Calculated properties

tetragonal copper dialuminide (CuAl2) (I4/mcm), substitutional Ir on the Al site by r²SCAN + defect scattering theory (remark: not checked against measurements) -> residual resistivity in the dilute limit (averaged over directions) 13.3 μΩ cm per at.%, residual resistivity in the dilute limit (along a) 14.2 μΩ cm per at.%, residual resistivity in the dilute limit (along c) 11.6 μΩ cm per at.%
gas-phase dissociative electron attachment e⁻ + AlH(NMe3) → AlH⁻ + NMe3 by PBE0-D3(BJ)//ωB97X-D3(BJ) (remark: not checked against measurements) -> thermochemical threshold energy at 0 K 0.43 eV
hexagonal elemental ruthenium (Ru) (P63/mmc), jump of one solute Zr atom into a neighboring Ru vacancy, 2.7 Å jump with fractional vector 1, 1, 0 by LAK + a wind-force scattering model (remark: the same calculation in r2SCAN missed its lab check; its sign is often wrong in transition metals) -> electron-wind coefficient K, the wind's effective charge times the resistivity (negative if pushed along the electron flow) (current along the jump) 65 μΩ cm
gaseous AlMe2(py), name: dimethyl(pyridine)aluminium by ωB97M-V//ωB97X-D3(BJ) (remark: not checked against measurements; a ground state's spin is unsure; spin-contaminated) -> adiabatic electron affinity 0.23 eV
clean In2O3(111) surface of the bixbyite phase, etch step HBr(g) → Br (on 3 In) + H (on 1 O) (HBr splitting its H-Br bond, starting over In and O), 1.78 nm² cell by rev-vdW-DF2//r²SCAN+rVV10 (remark: not checked against measurements) -> reaction energy (from the separated reactants to the product) -2.66 eV
bare α-Al2O3(0001) slab, ordered monolayer of the thiol C11H22S (R-SH → RS* + H*, R = undec-10-enyl, H* on a surface anion), 3.41 molecules per nm², 2 per cell by rev-vdW-DF2 -> number of gauche bonds in the tails 0 per cell, mean number of bonds to the surface 1 per molecule, mean bond length from the molecule's S to the surface's Al 2.21 Å
the gas-phase reaction cyclo[C(CCH)CHCHCHCHCH] → cyclo[C(CCH)CHCHCCHCH] + H by a collision-limit estimate on PBE0-D3(BJ) with Lindemann falloff (remark: not checked against measurements) -> log10 of an upper bound on the rate constant in s⁻¹ (300 °C, in 100 Pa of N2) -24.9
hexagonal indium monoarsenide (InAs) (P63mc), inversion domain boundary of the type IDB* on (11-20), repeated every 30 Å by TASK on r²SCAN geometries (remark: not checked against measurements; a shift away from the gap comes only from the repetition) -> computed band gap narrowing -0.036 eV, valence band edge relative to the perfect crystal's -0.007 eV, conduction band edge relative to the perfect crystal's 0.029 eV
InGaZnO4 in the amorphous phase, Ga atom (bonded to 4 O; 3.32 Å from the defect) at interstitial H (charge -1; as a hydroxyl; nearest metals Ga at 2.4 Å, Ga at 2.4 Å, Zn at 2.6 Å, Zn at 3.1 Å and Zn at 3.1 Å) by r²SCAN (remark: not checked against measurements; a learned potential made the glass; metals trap two of the electrons, and in HSE06 such forms are almost never as stable as charge +1; includes a lasting rearrangement of the glass; without the cell's charged background, about 0.2 eV higher per unit of positive charge; with the core hole its sign may differ) -> initial-state Ga 1s binding-energy shift (relative to its element's mean in the defect-free film) 0.28 eV, initial-state Ga 1s binding-energy shift (relative to the same atom without the defect) 0.14 eV
InMe3 adsorbed on fluorinated monoclinic HfO2(-111), with 18.3 F per nm², coverage 0.76 per nm², intact by RPA@PBEsol//r²SCAN+rVV10 (remark: not checked against measurements; partly dissociated, with a bond stretched by over 18%; the surface is metastable, as it has a lower form; at best metastable, as a reacted form is lower in r2SCAN+rVV10; a bond of the surface opens) -> adsorption energy (negative if bound) -0.86 eV
a shorted capacitor of polar (Pca21) Hf0.5Zr0.5O2 (111) between Ru(0001) electrodes, 6 cation planes thick, ordered alloy, hcp Ru strained to fit the film, abrupt single-domain model, polarization counted from cubic fluorite, with 1 O added for each outermost cation at its top interface, at the top electrode by PBEsol on r²SCAN+rVV10 geometries (remark: the same calculation in r2SCAN+rVV10 missed its lab check; includes any change in the interface's bonding) -> change in the electron barrier on polarization switching (pointing away from the electrode minus toward it) -0.03 eV
InAs (F-43m) with Tl on 6.25% of the In sites (1.1×10²¹ cm⁻³), periodic array of neutral dopants, at the undoped r2SCAN+rVV10 lattice, no spin-orbit coupling by LAK on r²SCAN geometries (remark: not checked against measurements) -> number of free carriers per dopant in the host's bands 0.00